Simulation summary

1. NbCuGa2 in P4/mmm, (111) surface, ending in NbCuGa2 over NbCuGa2: r²SCAN work function 4.6 eV
2. Mg5Pd2 in P63/mmc, (10-10) surface, ending in 2 Mg over Mg: r²SCAN work function 3.4 eV
3. In2Ir2PdSnY3 in Amm2, (131) slab, outermost layer 2 Ir, subsurface 2 Y: r²SCAN work function 3.8 eV
4. A15 V3Ga in Pm-3n, (110) surface, ending in half a plane of Ga over 2 V: r²SCAN work function 4.4 eV